DFT results

ZrO2 with an amorphous structure, reaction Zr-O + H2 → Zr-H + H-O of one molecule with one Zr-O bond, at one 2.16 Å bond picked for a low product, with the attacked Zr bonded to 6 O, and the leaving O to 3 Zr at angles of 101° and 102° to the bond; transition-state theory on r²SCAN+rVV10 (remark: not checked against measurements; a learned potential made the glass; other bonds change too; may be several orders of magnitude too high; the search is unsure in glasses with a metal; the attacked bond doesn't fully break; includes a lasting rearrangement of the glass; no tunnelling or back reaction); log10 per-bond rate (s⁻¹, equilibrated with 1 bar of gas, 25 °C) -15.8
adsorbed Rh monomer on the clean (001) surface of beta-Mo2N, unreacted with the surface; r²SCAN+rVV10 (remark: this method missed its lab check; the slab's magnetism may be an artefact); single-atom adsorption strength relative to the gas-phase atom (higher = more strongly bound) 5.14 eV
gas-phase electron-impact dissociative ionization SnOCl2 + e⁻ → SnOCl⁺ (rearranged) + Cl + 2e⁻; B2GP-PLYP-D3(BJ)//ωB97X-D3(BJ) (remark: not checked against measurements); thermochemical threshold at 0 K 11.53 eV
ZnMe2 adsorbed on bare NiAl(110), coverage 1.08 per nm², intact; r²SCAN+rVV10 (remark: this method missed its lab check; at best metastable, as a reacted form is lower in r2SCAN+rVV10); ΔE_ads (negative means binding) -0.52 eV
BH2 on the (111) surface of iridium; rev-vdW-DF2 (remark: this method missed its lab check); formation energy w.r.t. BH3(g) + H2(g) -2.28 eV
(001)Si/SiO2 structure (model no. 3), Si atom (bonded to 1 H at 1.46 Å and 3 O at 1.63 to 1.65 Å; bonded to the added H; 1.9 Å into the amorphous SiO2 from the interface) at a regular Si-Si bond with added H (charge -1; 0.5 Å into the Si from the interface) in a stack; HSE06 ΔSCF (remark: atoms' shifts narrowly missed their lab check; one small model of the interface; the passivant doesn't stay bonded at the defect; the named bond stays whole, and another breaks; the frozen core made Si's shifts 12% too large in test molecules); Si 2p core-level shift relative to the same atom in the defect-free structure -0.54 eV
CH3C(C)CH3 adsorbed on Si-terminated TaSi2(10-12); rev-vdW-DF2; q_Bader(ads) -2.05 e; work-function difference between the surface with and without the adsorbate, one adsorbate per 1.53 nm² -0.22 eV; ω_max of the adsorbate (harmonic) 3003 cm⁻¹
free-standing (101) slab of tetragonal (P42/nmc) Hf0.5Zr0.5O2 with 5 cation layers, indexed on a 3.6 × 3.6 × 5.2 Å cell, Hf and Zr in alternate planes, with 1 HF taken up on each face per 45 Å² cell; r²SCAN+rVV10 (remark: not checked against measurements; sensitive to the arrangement of H); relaxation of the metal-layer spacing d_1,2 compared with the bulk crystal (first layer on the side with the higher vacuum energy level) -1.0 %; relaxation of the metal-layer spacing d_2,3 compared with the bulk crystal (first layer on the side with the higher vacuum energy level) 0.1 %; relaxation of the metal-layer spacing d_3,4 compared with the bulk crystal (first layer on the side with the higher vacuum energy level) 0.0 %; relaxation of the metal-layer spacing d_4,5 compared with the bulk crystal (first layer on the side with the higher vacuum energy level) -0.6 %
otherwise clean Si(001)-2×1, with its top three layers of Ge, reaction Cl* + H* → HCl(g) (recombinative desorption) at the two atoms of one dimer (Ge-Cl and Ge-H), 2.36 nm² cell; r²SCAN+rVV10 (remark: not checked against measurements); net reaction energy to the desorbed, separated products 1.88 eV; pre-desorption reaction energy (to adsorbed products) 1.88 eV; product desorption energy 0.00 eV
dissociation of adsorbed SiH2 into adsorbed SiH and an adsorbed H atom on Si-terminated IrSi(011) (axes b < a < c); rev-vdW-DF2 (remark: this method missed its lab check; no saddle, as the path falls straight to the products); energy barrier of the proposed pathway from the adsorbed reactant 0.44 eV
gaseous SiPh(OMe), name: methoxo(phenyl)silicon; binary-encounter-Bethe (BEB) theory on Hartree-Fock orbitals with an ωB97M-V threshold (remark: not checked against measurements); electron-impact ionization rate constant (Maxwellian EEDF, Te = 2 eV) 9.8e-16 m³/s; electron-impact ionization rate constant (Maxwellian EEDF, Te = 3 eV) 6.1e-15 m³/s; electron-impact ionization rate constant (Maxwellian EEDF, Te = 5 eV) 3.3e-14 m³/s; electron-impact ionization rate constant (Maxwellian EEDF, Te = 10 eV) 1.5e-13 m³/s
amorphous mixed oxide of indium, gallium and zinc in the atomic proportions 1:2:1, In atom (bonded to 5 O at 2.08 to 2.27 Å), defect-free, quenched sample 1; r²SCAN (remark: such values missed their lab check, which had only other elements; a learned potential made the glass); ¹¹⁵In quadrupolar coupling constant C_Q -164 MHz; EFG tensor asymmetry 0.43
GaN:Zr with compensating cation vacancies, layered hexagonal with the layers fixed flat, cation-site fractions 12.5% Zr and 4.17% vacant, stress-free, one quasi-random Ga40Zr6N48 cell; r²SCAN (remark: not checked against measurements); a-axis length 3.357 Å; lattice constant c 4.748 Å
non-crystalline InGaZnO4 formed by cooling at 270 kelvin per picosecond, O atom (bonded to 1 In and 2 Ga; 2.53 Å from the defect) at an O vacancy holding one H (charge +1; as H on metal; the missing O was bonded to 1 In, 1 Ga and 1 Zn; nearest metals Ga at 2.0 Å, In at 2.1 Å, Zn at 2.7 Å, In at 3.1 Å and Ga at 3.4 Å); HSE06 on r²SCAN geometries (remark: such values missed their lab check; a learned potential made the glass; the sign means little, as η is near 1); ¹⁷O quadrupole coupling C_Q (eQV_zz/h) 5.54 MHz
Ga-doped wurtzite Al0.75Sc0.25N with Ga on 33.3% of cation sites, stress-free, one quasi-random Al20Ga16Sc12N48 cell, single domain; r²SCAN+rVV10 (remark: not checked against measurements); piezoelectric stress coefficient e33 1.84 C/m²; piezoelectric stress coefficient e31 -0.63 C/m²; piezoelectric stress coefficient e15 -0.28 C/m²; clamped-film piezoelectric coefficient e31,f -1.50 C/m²
Mo (110), bare, reaction MoCp2H2 → MoH(C5H5)2* + H* (MoCp2H2 = bis(cyclopentadienyl)dihydridomolybdenum), 1.12 nm² cell; optB88-vdW//r²SCAN+rVV10 (remark: r2SCAN+rVV10 missed its lab check on barriers; a lower path may exist; the adsorbed molecule has a nearly broken bond; the saddle may be that of another motion); activation energy Ea referenced to the adsorbed state 0.29 eV
conversion of adsorbed Al(CH3)2Cl and adsorbed RuCl2(CO)3 into adsorbed Al(CH3)2Cl2 and adsorbed RuCl(CO)3 on Al-terminated RuAl(100); harmonic transition-state theory on rev-vdW-DF2 (remark: this method missed its lab check on barriers; close to its periodic image, so may depend on the cell's size; no saddle, as the path falls straight to the products); log10 k_fwd (s⁻¹ per site, unit coverages) at 200 °C 11.3; log10 k_fwd (s⁻¹ per site, unit coverages) at 300 °C 11.4; log10 k_fwd (s⁻¹ per site, unit coverages) at 400 °C 11.6; common logarithm of the rate constant of the back reaction in s⁻¹ per site, at 300 °C and unit coverages 7.3
amorphous In-Ga-Zn oxide (In:Ga:Zn = 2:1:2), Zn atom (neighbours O at 1.93, 1.95, 1.95 and 2.05 Å; nearest metal Zn at 2.78 Å), defect-free, quenched sample 4; r²SCAN (remark: not checked against measurements; a learned potential made the glass); Zn 1s binding energy shift in the initial-state approximation, relative to the Zn mean in the pristine film 0.11 eV
gaseous TaCl4(OEt)⁺, doublet, cation of: tetrachloro(ethoxo)tantalum; ωB97X-D3(BJ); ZPE correction 2.074 eV
gaseous tetrakis(ethylmethylamido)zirconium (Zr(NEtMe)4), Zr atom (bonded to 4 N), isolated molecule; r²SCAN on r²SCAN+rVV10 geometries; ground-state Bader charge of Zr 2.33 e; Bader charge of Zr with the core hole (hole charge included) 2.23 e
free-standing wz-ZnO(0001) (bulk space group P6_3mc, thickness of 3 cation layers), 2×2 cell, with 2 × (F⁻ added on the positive face and H⁺ added on the negative face) per 36 Å² cell; r²SCAN on r²SCAN+rVV10 geometries (remark: not checked against measurements; rough, as the bare film leaves this phase); E(products) − E(reactants) per pair of charges put on the faces when the bare slab takes up HF -1.611 eV
HCHO on the (10-11) surface of ruthenium; detailed balance with unit sticking on optB88-vdW//rev-vdW-DF2 (remark: the same calculation in rev-vdW-DF2 missed its lab check on binding energies); common logarithm of the desorption rate coefficient k_des in s⁻¹ at 200 °C -1.9; common logarithm of the desorption rate coefficient k_des in s⁻¹ at 300 °C 1.4; common logarithm of the desorption rate coefficient k_des in s⁻¹ at 400 °C 3.8
amorphous ternary oxide containing indium and gallium in a mole ratio of 3 to 1, In atom (bonded to 5 O; 3.69 Å from the defect) at an O vacancy (charge 0; the missing O was bonded to 3 In; nearest metals In at 1.7 Å, In at 2.0 Å, In at 2.1 Å, In at 3.7 Å and In at 3.7 Å); HSE06 on r²SCAN geometries (remark: such values missed their lab check, which had only other elements; a learned potential made the glass; the structure isn't a minimum in HSE06; it may ionize in a larger cell); ¹¹⁵In quadrupolar coupling constant C_Q -271 MHz
NH2* → NH* + H* on Si-terminated tetragonal MoSi2(112) with 16.9 preadsorbed Si atoms/nm², 1.24 nm² cell; RPBE//rev-vdW-DF2 (remark: the layer has a lower arrangement that the search missed; the surface itself rearranges; the layer rearranges into a lower form than its reference); TS energy shift, covered minus clean surface, gas-referenced -0.49 eV